monoclinic ordered AgAl0.5Ga0.5Te2 [Pc, #7]; HSE (remark: doubtful: it includes the strain energy of another functional's geometry); energy of formation -0.37 eV per atom
monoclinic Ga8 Ir2 Ni1 Pt1 Sr4 [Cm, #8]; r²SCAN; energy of formation -0.64 eV per atom
orthorhombic Al5 Cu3 Pt4 Ta2 Ti2 [Fmm2, #42]; r²SCAN; energy of formation -0.50 eV per atom
tetragonal In1 Pt2 Pu2 [P4/mbm, #127]; optB86b-vdW (remark: not the ground state; doubtful: it includes the strain energy of another functional's geometry); energy of formation -0.84 eV per atom
In5Ga3Se8 [Pm]; PET-OMat-S+D3(BJ) (machine-learned potential); energy of formation -0.50 eV per atom
PdPt3Ge2 [Pmc21]; r²SCAN; energy of formation -0.43 eV per atom
hexagonal Hf1 In1 Pd1 [P-62m, #189]; HSE (remark: doubtful: it includes the strain energy of another functional's geometry); energy of formation -0.69 eV per atom
hexagonal ordered Zr0.5Ti0.5B2 [P6/mmm, #191]; BLYP (remark: doubtful: it includes the strain energy of another functional's geometry); energy of formation -0.90 eV per atom
Ag5Cu [Amm2]; r²SCAN; energy of formation 0.07 eV per atom
tetragonal ordered In0.8Al0.2P0.2As0.8 [I-4m2, #119]; LDA (remark: doubtful: it includes the strain energy of another functional's geometry); energy of formation -0.24 eV per atom
orthorhombic Sb2 Sn1 Sr1 Zn1 [Cmc21, #36]; OFR2 (remark: doubtful: it includes the strain energy of another functional's geometry); energy of formation -0.43 eV per atom
LaPdAuGe2 [P4/nmm]; N12 (remark: doubtful: it includes the strain energy of another functional's geometry); energy of formation -0.79 eV per atom